crystal & symmetry & theory & formation energy from the elements [eV atom⁻¹] \\
\hline
Mg2 O3 Pb1 & Immm, No. 71 & r²SCAN & -2.28 \\